Calculated properties

r2SCAN+rVV10 gives a shorted capacitor of polar (Pca21) Hf0.5Zr0.5O2 (001) between Ti-ended TiN(111) electrodes (8 cation planes thick, ordered alloy, rock-salt TiN strained to fit the film, abrupt single-domain model, polarization counted from cubic fluorite, with Nb in place of the metal of the electrode's first plane at its top interface, polarized toward the top interface) (remark: not checked against measurements) a zero-field Pz of the mid-film structure (cubic fluorite reference) of 61.7 μC cm⁻², an electric displacement field (D) at the film midplane of 63.8 μC cm⁻², a mid-film strain along the film normal, referenced to bulk with identical in-plane lattice constants of -0.3 % and a bulk value of the average out-of-plane cation–anion polar shift of 0.29 Å. r2SCAN+rVV10 gives a shorted parallel-plate capacitor made of (0001)-oriented WZ Al₀.₈₆B₀.₁₄N and (111)-oriented, vanadium-terminated VN electrodes (single-domain film of 8 cation layers, zigzag-chain ordering of the minority cation, NaCl-type VN coherently strained to the film) (remark: not checked against measurements; an interface reacted) a zero-field surface-normal polarization of the local structure at mid-thickness (layered hexagonal P6₃/mmc phase taken as P = 0) of 139.5 μC cm⁻² and a mid-film strain along the film normal, referenced to bulk with identical in-plane lattice constants of 0.2 %.